Simulation summary

(110)-oriented germanium in which every top surface atom carries one H atom, etch step (*Ge)(*GeH)2GeH + Br2(g) → (*Ge)(*GeH)GeHBr + *GeHBr (Br2 breaking the Ge-Ge chain bond), A_cell = 1.36 nm²; r²SCAN+rVV10; zero-point correction to the reaction energy (from the separated reactants to the product) 0.05 eV
dimerized Si0.5Ge0.5(100)-(2×1) with all dimer atoms singly capped by chlorine, etch step (*Si)2SiCl2 + H(g) → (*Si)SiHCl2 + *Si• (H• breaking the Si-Si back bond; once the site has reacted with 1 Cl2), at a site with one Si that starts bonded to Cl at 2.04, Cl at 2.06, Si at 2.33 and Si at 2.33 Å, whose 2.33 Å bond breaks, 1.22 nm² cell; r²SCAN+rVV10 (remark: includes the strain of a crowded layer; one random arrangement of the alloy); zero-point correction to the reaction energy (from the separated reactants to the product) 0.21 eV